- AlBr2–Br bond-breaking step AlBr3* → AlBr2* + Br* on Al-terminated D023-ZrAl3(110): rev-vdW-DF2 breaking Al-Br bond distance at the TS 2.92 Å, TS imaginary mode frequency with a frozen slab (absolute value) 44 cm^-1, total net Bader charge of the adsorbed species in the TS geometry -1.35 e, ZPE correction to E_a,fwd -0.01 eV